Calculated properties

Formula	Space group	System	Functional	Remark	(2+/0) charge transition level above the VBM [eV]	(2+/0) charge transition level below the CBM [eV]	(0/2-) charge transition level above the VBM [eV]	(0/2-) charge transition level below the CBM [eV]
rhombohedral ordered ZnSe0.75S0.25	#160	vacant Se site, site 3a at 0 0 0.81	r²SCAN with HSE06 band edges	further charges may be stable	1.25	1.22	2.23	0.25